formula & symmetry & case & measured & theory & remark & result \\
\hline
willemite (zinc silicate) & - & - & refractive index = 1.72, size of the birefringence = 0.02 (rhombohedral) & r2SCAN+D3(BJ) & - & average electronic part of the relative permittivity 2.971; long-wavelength refractive index n_∞ averaged over polarisation directions 1.724; n_e − n_o 0.030 \\
In2PdSc (001) & Cmcm & 10.9 Å film & - & GGA-PBEsol & - & surface formation energy 1.38 J m⁻² \\
AlIn2N4Sc & P2/m & Ge substituting for Al, 1 in 4 & - & GGA-PBEsol & - & substitutional energy 3.10 eV \\
SrAu6Ga4 & P-6m2 & - & - & r²SCAN & - & cell parameter a 7.424 Å; length of lattice vector c 4.350 Å \\
BLa2Pd6Sn & C2/m & - & - & r²SCAN & - & electronic density of states near the Fermi level (within about 0.4 eV) 0.462 states/eV per atom \\
Se4SnZr & P21/m & two-dimensional (2D) nanosheet, 1 layer & - & r2SCAN+D3(BJ) & - & ΔE_f -0.90 eV/atom \\
CuIr8 (110) & I4/mmm & 17.2 Å film & - & r²SCAN & - & surface formation energy 3.05 J m⁻² \\
Mg6Pt5Ag & - & (001) film, about 14 Å thick ({101} on the underlying tetragonal axes) & - & optB88-vdW & - & work function 4.39 eV \\
Ca3Cu2P4Zn2 & P-3m1 & neutral Zn-on-Ca antisite (next to 6 Cu and 6 P), 33-atom cell, from the pure elements & - & r²SCAN & - & E_form 3.54 eV \\
Ag7Zn2Ga2 & Imm2 & (010) surface, 11.7 Å film & - & GGA-PBEsol & - & surface formation energy 0.96 J m⁻² \\
BaBiHgRb & F-43m & neutral Hg-on-Ba antisite, 32-atom cell, from the pure elements & - & GGA-PBEsol & - & E_form 2.33 eV \\
W3Pt11 & Pm & neutral Pt vacancy (site 2 of 6), 28-atom cell, Pt-rich & - & r²SCAN & - & E_form 1.58 eV \\
Ag2BaBi2 (100) & P4/nmm & 7.4 Å film & - & optB88-vdW & doubtful: it includes the strain energy of another functional's geometry & surface formation energy 0.58 J m⁻² \\
zirconium disulfide & R-3m & two-dimensional (2D) nanosheet, 1 layer & - & r2SCAN+D3(BJ) & - & CBM depth below vacuum 5.24 eV \\
AsInTeZn & R3m & - & - & r²SCAN & - & m_e* 0.05 m_e \\
Cd2ZnSSe2 & Cmc21 & - & - & DFT-LDA & - & calculated band gap E_g 0.72 eV \\
Au5In2 (001) & C2/c & 11.3 Å film & - & GGA-PBEsol & - & electronic density of states near the Fermi level (within about 0.2 eV) 0.338 states/eV per atom \\
GaRhSb & F-43m & neutral Ga-on-Sb antisite, 24-atom cell & - & r²SCAN & - & electronic density of states near the Fermi level (within about 0.4 eV) 0.434 states/eV per atom \\
As2CdHg4I4 & P21 & neutral Hg vacancy (site 4 of 4), 44-atom cell, from the pure elements & - & GGA-PBEsol & - & E_form 2.34 eV \\
CsSe3V (110) & C2221 & 19.4 Å film & - & r²SCAN & - & work function 3.95 eV \\
CuGaY2 (110) & Fm-3m & 9.9 Å film & - & r2SCAN+SOC & - & surface formation energy 1.16 J m⁻² \\
MnO & R-3m & Bi substituting for Mn, under -3.6% of biaxial strain in the (0001) plane, 1 in 14 & - & DFT-LDA & doubtful: it includes the strain energy of another functional's geometry & substitutional energy 4.39 eV \\
SiSn & P21 & - & - & r2SCAN+rVV10 & doubtful: it includes the strain energy of another functional's geometry & ΔE_f 0.25 eV/atom \\
L12 titanium trialuminide (111) & Pm-3m & 9.1 Å film & - & GGA-PBEsol & - & electronic density of states near the Fermi level (within about 0.2 eV) 0.422 states/eV per atom \\
TlZnCl3 & Cc & - & - & DD-PBE0 & - & calculated largest eigenvalue gap in the neighborhood of the Fermi level 6.822 eV; calculated electronic gap between occupied and empty levels 6.822 eV \\
Al3Cu2Rh (11-20) & P-3m1 & 4.2 Å film & - & HSE & - & work function 4.77 eV \\
Ba3Ca & - & slab cut parallel to the (110) plane, about 14 Å thick & - & GGA-PBEsol & - & electronic density of states near the Fermi level (within about 0.2 eV) 1.531 states/eV per atom \\
HfNiPt2Si4 & Pm & Ge substituting for Si (next to 2 Ni), 1 in 16 & - & MACE-MPA-0 (machine-learned potential) & - & substitutional energy 0.43 eV \\
CoNi (10-11) & P-3m1 & 4.1 Å film & - & PBEsol+DMFT & - & largest persistent d-electron local moment in the paramagnet 1.168 μ_B; instantaneous d-shell moment (maximum over sites) 1.743 μ_B; quasiparticle mass enhancement 3.029 \\
Pb2S4SeSn4Te & Cm & - & - & GGA-PBEsol & - & ΔE_f -0.41 eV/atom \\
Al3RuTa2 (10-10) & P63/mmc & 4.4 Å film & - & r2SCAN+SOC & - & electronic density of states near the Fermi level (within about 0.2 eV) 0.583 states/eV per atom \\
Ge2LuO7Y & C2 & neutral O vacancy (site 2 of 4), 33-atom cell, from the pure elements & - & r²SCAN & doubtful: it includes the strain energy of another functional's geometry & E_form 4.20 eV \\